Simulation summary

## I4/mmm Ba2PbO4(001) on a F-43m InP(100) substrate
r2SCAN+rVV10 results
W_sep: 1.01 J/m2
shortest nearest-neighbour distance across the interface: 2.14 angstrom
interface dipole potential step ΔV: -2.35 eV

## Fm-3m Co2FeAl(100) on a Cmcm AgCuS(010) substrate
r2SCAN+rVV10 results
shortest nearest-neighbour distance across the interface: 2.20 angstrom
interface dipole potential step ΔV: -0.768 eV

## Pnma SrH2(100) on an I-42d ZnSnSb2(110) substrate
r2SCAN+rVV10 results
W_sep: 0.870 J/m2
shortest nearest-neighbour distance across the interface: 1.67 angstrom
interface dipole potential step ΔV: -0.792 eV

## Pnnm Pd2B(101) on a Fm-3m ZrB12(110) substrate
r2SCAN+rVV10 results
W_sep: 3.20 J/m2
shortest nearest-neighbour distance across the interface: 1.76 angstrom
junction contact potential: 0.918 eV

## Cmcm DyCl3(010) grown on P-3m1 Ge2Sb2Te5(0001)
r2SCAN+rVV10 with HSE06 band edges results
remark: 4f levels left out
ΔEv (DyCl3 relative to Ge2Sb2Te5): -3.71 eV
ΔEc (DyCl3 relative to Ge2Sb2Te5): 0.743 eV

## P6_3/mmc BN(0001) on a Cmce KO(110) substrate
r2SCAN+rVV10 results
W_sep: 0.404 J/m2
shortest nearest-neighbour distance across the interface: 1.60 angstrom
interface dipole potential step ΔV: 1.66 eV

## YOBr/W0.5Mo0.5Te2 heterobilayer
r2SCAN+rVV10 with HSE06 band edges results
ΔEc (YOBr relative to W0.5Mo0.5Te2): 1.46 eV

## Fm-3m Ag(111) on Fm-3m TbN(100)
r2SCAN+rVV10 results
remark: this method failed a lab check: work of separation
W_sep: 1.22 J/m2

## P4/mbm YB4(001) on an Im-3m W(100) substrate
r2SCAN+rVV10 results
W_sep: 6.03 J/m2
shortest nearest-neighbour distance across the interface: 2.18 angstrom
junction contact potential: 0.303 eV

## P6_3/mmc InSe(0001) on a P6_3/mmc SrIn2P2(0001) substrate
r2SCAN+rVV10 results
shortest nearest-neighbour distance across the interface: 3.28 angstrom
interface dipole potential step ΔV: 0.323 eV

## Pnma Sb2S3(100) grown on P2_1/c LaTaO4(001)
r2SCAN+rVV10 with HSE06 band edges results
ΔEv (Sb2S3 relative to LaTaO4): 2.18 eV
ΔEc (Sb2S3 relative to LaTaO4): -1.03 eV

## Zn0.625Cd0.375S0.5625Se0.4375/AlP0.3125As0.6875 interface grown on GaAs0.75P0.25(110)
HSE06 + spin-orbit coupling results
ΔEv (Zn0.625Cd0.375S0.5625Se0.4375 relative to AlP0.3125As0.6875): -0.589 eV
theoretical band gap of Zn0.625Cd0.375S0.5625Se0.4375: 2.26 eV
theoretical band gap of AlP0.3125As0.6875: 2.00 eV

## P6/mmm LaGa2(10-12) on an I-42d AgAlSe2(101) substrate
r2SCAN+rVV10 results
shortest nearest-neighbour distance across the interface: 2.48 angstrom
interface dipole potential step ΔV: -1.68 eV

## P6_3/mmc CrSb(0001) on a Pm-3n Nb3Pt(111) substrate
r2SCAN+rVV10 results
W_sep: 3.82 J/m2
shortest nearest-neighbour distance across the interface: 2.63 angstrom
junction contact potential: -0.627 eV

## P42/mnm RuO2(101) on I4/mmm Sr2ZnN2(110)
r2SCAN+rVV10 results
remark: this method failed a lab check: work of separation
W_sep: 1.67 J/m2

## Fm-3m Ag(111) on P-3m1 HfSe2(0001)
r2SCAN+rVV10 with HSE06 band edges results
remark: this method failed a lab check: a barrier's change between two metals on one substrate
φBn: 0.162 eV
φBp: 0.837 eV

## Im-3m Na(100) on Fm-3m MgO(100)
r2SCAN+rVV10 with HSE06 band edges results
remark: this method failed a lab check: a barrier's change between two metals on one substrate
φBn: 2.22 eV
φBp: 4.47 eV

## I4/mcm SrS2(100) grown on P2/c YTaO4(11-1)
r2SCAN+rVV10 with HSE06 band edges results
ΔEv (SrS2 relative to YTaO4): 3.48 eV
ΔEc (SrS2 relative to YTaO4): 0.219 eV

## YCoC in No. 131
DFT-r2SCAN results
ρ: 5.79 g/cm^3
decomposition energy ΔEd (compound minus competing phases): -42 meV/atom
cohesive energy Ec: 5.86 eV per atom
D(EF): 0.33 per eV per atom

## Al0.5In0.5P/Ga0.5In0.5P interface grown on GaAs(001)
HSE06 + spin-orbit coupling results
ΔEc (Ga0.5In0.5P relative to Al0.5In0.5P): 0.0129 eV
ΔEv (Al0.5In0.5P relative to Ga0.5In0.5P): -0.272 eV
theoretical band gap of Al0.5In0.5P: 2.20 eV
theoretical band gap of Ga0.5In0.5P: 1.94 eV

## 4H SiC(0001)A on R-3m Ba3Nb2O8(0001)
r2SCAN+rVV10 results
W_sep: 3.25 J/m2
shortest nearest-neighbour distance across the interface: 1.68 angstrom
interface dipole potential step ΔV: 2.68 eV

## P42/mnm MoO2(101) on R-3m B6O(01-12)
r2SCAN+rVV10 results
shortest nearest-neighbour distance across the interface: 1.43 angstrom
interface dipole potential step ΔV: -1.82 eV

## Fm-3m Na2S(110) on a F-43m BAs(110) substrate
r2SCAN+rVV10 results
W_sep: 0.787 J/m2
shortest nearest-neighbour distance across the interface: 1.98 angstrom
interface dipole potential step ΔV: -2.46 eV

## Ni2HfGa in No. 225
DFT-r2SCAN results
rigidity modulus: 38 GPa
E: 107 GPa